Computed values

With PW91, we obtain for MnCo3 (space group Pm-3m) (remark: doubtful) a density of states within about 0.2 eV of the Fermi energy of 2.011 states/eV per atom and an avg. Fermi velocity v$_F$ of 2.109 10⁵ m/s.

With optB88-vdW, we obtain for TaSi (space group P6$_3$/mmc) (4.5 GPa) a density of states within about 0.2 eV of the Fermi energy of 0.833 states/eV per atom.

With GGA-PBEsol, we obtain for ZnCdMg$_2$S$_4$ (space group P4/mmm) (remark: doubtful) a density of states within about 0.2 eV of the Fermi energy of 0.056 states/eV per atom.

With GGA-PBEsol, we obtain for W$_7$Nb (space group Im$\bar{3}$m) (in the NbAg$_7$ lattice) a density of states within about 0.2 eV of the Fermi energy of 0.473 states/eV per atom.